Compound, System, Functional, Remark, WF [eV]
NiSe, "2D form, +1% in-plane biaxial strain", GGA-PBE, -, 4.66
ZrVSe₃Te, 2D form, GGA-PBE, doubtful, 4.91
ZrSnSe₄, "2D form, in the unit cell of ZrSnS₄", WC, -, 5.57
Hf₂ZrSnSe₈, "2D form, +1% in-plane biaxial strain", HSE, "doubtful: the step to a band edge, which was taken from another method's bands, may not hold here", 6.31
ZrTe₂, "2D form, +1.5% in-plane biaxial strain", rSCAN, -, 5.00
VSe₂, "2D form, +0.5% in-plane biaxial strain", GGA-PBEsol, not the ground state, 5.05
AlGaCdS₄, 2D form, optB88-vdW, doubtful, 6.63
NbMoTe₄, 2D form, GGA-PBEsol, -, 5.03
Nb2CO2, "sheet, -1% biaxial strain in its plane", GGA-PBEsol, -, 5.79
TaVNb₂S₈, 2D form, GGA-PBE, -, 5.42
Nb₃Cl₈, "2D form, in the unit cell of Nb₃Br₈", LDA, -, 4.72
VWSe₄, "2D form, in the unit cell of NbWSe₄", r²SCAN, -, 5.53
MnPTe₃, "2D form, -3% in-plane biaxial strain", LDA, -, 4.34
NbSeTe, 2D form, WC, doubtful, 5.28
Sn₄STe₇, 2D form, GGA-PBE, -, 5.02
Re₂SSe₃, 2D form, GGA-PBE, doubtful, 4.11